{"formula": "bare W(110)", "case": "surface W atom (bonded to 10 W, and to N of the adsorbate; 0.1 Å above the adsorbate-free surface's top heavy atom) beside intact adsorbed NEt3, coverage 0.88 per nm²", "xc": "PBEsol ΔSCF on r²SCAN+rVV10 geometries", "remark": "its lab check passed, but had no case like this", "E_B(W 4f7/2) (E_F = 0, calibrated to one experimental line) [eV]": 31.30, "W 4f7/2 binding energy shift relative to the substrate peak [eV]": -0.09}